| Formula | Space group | Functional | Remark | Result |
|---|---|---|---|---|
| MgRb2CsBr5 | Immm, No. 71 | PBEsol | doubtful | reciprocal of the direction-averaged inverse hole effective mass 1.954 m_0 |
| Sn2HfS3Se3 | P3m1, No. 156 | rVV10 | - | reciprocal of the direction-averaged inverse hole effective mass 0.335 m_0; Voigt–Reuss–Hill shear modulus 20.37 GPa; Young's modulus (Voigt–Reuss–Hill average) 51.36 GPa; elastic constant C11 110.6 GPa; elastic constant C12 28.95 GPa |
| SnHfO3 | R-3c | r²SCAN | - | reciprocal of the direction-averaged inverse hole effective mass 0.578 m_0; structural energy difference relative to the R3m form 105.4 meV/atom |
| HgPb4Se2Te3 | R3m, No. 160 | r²SCAN+rVV10 | - | reciprocal of the direction-averaged inverse hole effective mass 0.529 m_0 |
| ScBaF5 | P4/mmm, No. 123 | LDA | doubtful | reciprocal of the direction-averaged inverse hole effective mass 1.914 m_0 |
| Cd4BeS2Se3 | Imm2, No. 44 | PBEsol | - | reciprocal of the direction-averaged inverse hole effective mass 0.237 m_0 |
| PbHg2MgS4 | I-4 | MVS | - | reciprocal of the direction-averaged inverse hole effective mass 1.292 m_0 |
| HgMgS2 | C2/m, No. 12 | r²SCAN | doubtful | reciprocal of the direction-averaged inverse hole effective mass 0.705 m_0 |
| SiGe9 | I-4m2 | r²SCAN | - | reciprocal of the direction-averaged inverse hole effective mass 0.076 m_0 |
| BeLiP | R-3m, No. 166 | WC | - | reciprocal of the direction-averaged inverse hole effective mass 0.334 m_0 |
| In3AsS3 | Cm | MS-PBEl | - | reciprocal of the direction-averaged inverse hole effective mass 0.641 m_0 |
| Al4P3N | P-43m, No. 215 | WC | - | reciprocal of the direction-averaged inverse hole effective mass 0.398 m_0; Voigt–Reuss–Hill shear modulus 55.02 GPa; Young's modulus (Voigt–Reuss–Hill average) 140.3 GPa; maximum phonon frequency at Γ (simulation cell) 514.5 1/cm; mixing energy relative to AlP and AlN in the F-43m structure 168.8 meV/atom; Poisson's ratio from the Hill-averaged bulk and shear moduli 0.275 |
| TlHBr2 | I4/mcm, No. 140 | MN12-L | - | reciprocal of the direction-averaged inverse hole effective mass 0.642 m_0 |
| LiScSn2O6 | R3 | MGGAC | doubtful | reciprocal of the direction-averaged inverse hole effective mass 3.611 m_0 |
| HgLiFrS2 | I-4m2, No. 119 | r²SCAN | - | reciprocal of the direction-averaged inverse hole effective mass 0.610 m_0 |
| AlInTe2 | C2/m, No. 12 | r²SCAN | - | reciprocal of the direction-averaged inverse hole effective mass 0.799 m_0 |
| K2I3Cl | P-1, No. 2 | PBEsol | doubtful | reciprocal of the direction-averaged inverse hole effective mass 0.695 m_0 |
| TiAg4GeS6 | P1, No. 1 | r²SCAN+SOC | doubtful | reciprocal of the direction-averaged inverse hole effective mass 1.154 m_0 |
| Al2CaC2 | P-3m1, No. 164 | r²SCAN | - | reciprocal of the direction-averaged inverse hole effective mass 0.475 m_0 |
| Al4PAs3 | P-4m2, No. 115 | r²SCAN | - | reciprocal of the direction-averaged inverse hole effective mass 0.290 m_0 |
| Cs2TeSOF4 | Cm, No. 8 | HSE06 | doubtful | reciprocal of the direction-averaged inverse hole effective mass 4.245 m_0 |
| Cs2ScLuS4 | P-3m1 | TM | - | reciprocal of the direction-averaged inverse hole effective mass 0.639 m_0 |
| B2Al4P5As | P3m1 | LDA | - | reciprocal of the direction-averaged inverse hole effective mass 0.367 m_0 |
| PtRb2 | Fm-3m, No. 225 | PBEsol | doubtful | reciprocal of the direction-averaged inverse hole effective mass 5.139 m_0 |